1. MnNiSe2 (No. 160): DFT-r2SCAN maximum local magnetic moment 4.11 Bohr magnetons, μ_0M 0.41 T, abs(P(E_F)) 63 %, ferromagnetic stabilization energy relative to the lowest competing magnetic order 9.4 meV per magnetic atom
2. CoNiO4 (No. 10): r²SCAN+U maximum local magnetic moment 1.02 Bohr magnetons, μ_0M 0.00 T, ferromagnetic stabilization energy relative to the lowest competing magnetic order -8 meV per magnetic atom
3. EuGe4Ru4Sr (No. 123): DFT-r2SCAN maximum local magnetic moment 6.74 Bohr magnetons, μ_0M 0.00 T, abs(P(E_F)) 0.0 %, ferromagnetic stabilization energy relative to the lowest competing magnetic order 0.0 meV per magnetic atom
4. CrCl2 (P21/c): r²SCAN+rVV10 maximum local magnetic moment 3.40 Bohr magnetons, μ_0M 0.00 T, ferromagnetic stabilization energy relative to the lowest competing magnetic order -29 meV per magnetic atom [experiment: CrCl2 (distorted rutile, Pnnm): ordered moment = 3.86 μB (for Cr)]
5. dizirconium silicide (No. 62): DFT-r2SCAN (remark: the magnetic order is undecided) maximum local magnetic moment 0.19 Bohr magnetons, μ_0M 0.00 T, abs(P(E_F)) 0.0 %, ferromagnetic stabilization energy relative to the lowest competing magnetic order 0.0 meV per magnetic atom
6. Cl6Mo3Te6W2 (No. 8): r²SCAN+rVV10 maximum local magnetic moment 1.97 Bohr magnetons, μ_0M 0.00 T, ferromagnetic stabilization energy relative to the lowest competing magnetic order -90 meV per magnetic atom
7. AsGd2I2 (No. 164): r²SCAN+rVV10 (remark: the magnetic order is undecided) maximum local magnetic moment 7.05 Bohr magnetons, μ_0M 0.00 T, abs(P(E_F)) 0.0 %, ferromagnetic stabilization energy relative to the lowest competing magnetic order -4 meV per magnetic atom
8. F6NiPd2 (No. 162): r²SCAN+U maximum local magnetic moment 1.71 Bohr magnetons, μ_0M 0.21 T, ferromagnetic stabilization energy relative to the lowest competing magnetic order -64 meV per magnetic atom
9. Cs2F6NaTi (No. 166): DFT-PBE maximum local magnetic moment 0.70 Bohr magnetons, μ_0M 0.06 T, ferromagnetic stabilization energy relative to the lowest competing magnetic order 0.0 meV per magnetic atom
10. CoNi4Y (No. 26): DFT-r2SCAN maximum local magnetic moment 1.77 Bohr magnetons, μ_0M 0.45 T, abs(P(E_F)) 57 %, ferromagnetic stabilization energy relative to the lowest competing magnetic order 30 meV per magnetic atom
11. NiCrF6 (R-3): DFT-PBE maximum local magnetic moment 1.72 Bohr magnetons, μ_0M 0.00 T, abs(P(E_F)) 100 %
12. Cu2MnSn (No. 225): DFT-r2SCAN maximum local magnetic moment 3.98 Bohr magnetons, μ_0M 0.81 T, abs(P(E_F)) 21 %, ferromagnetic stabilization energy relative to the lowest competing magnetic order 110 meV per magnetic atom [experiment: ordered moment = 4.1 μB (Heusler, for Mn), saturation moment per atom = 1.03 μB (L21, spontaneous magnetisation at 4.2 or 5 K)]
13. iron trihydroxide (No. 7): r²SCAN+U+rVV10 maximum local magnetic moment 4.05 Bohr magnetons, μ_0M 0.00 T, ferromagnetic stabilization energy relative to the lowest competing magnetic order -52 meV per magnetic atom
14. LaO4 (No. 54): r²SCAN+rVV10 (remark: the magnetic order is undecided) maximum local magnetic moment 0.31 Bohr magnetons, μ_0M 0.00 T, ferromagnetic stabilization energy relative to the lowest competing magnetic order 0.0 meV per magnetic atom
15. O3PbV (No. 129): DFT-r2SCAN maximum local magnetic moment 0.68 Bohr magnetons, μ_0M 0.00 T, ferromagnetic stabilization energy relative to the lowest competing magnetic order -3.4 meV per magnetic atom
16. Be2CrLiO4 (No. 166): r²SCAN+U maximum local magnetic moment 2.34 Bohr magnetons, μ_0M 0.00 T, ferromagnetic stabilization energy relative to the lowest competing magnetic order -116 meV per magnetic atom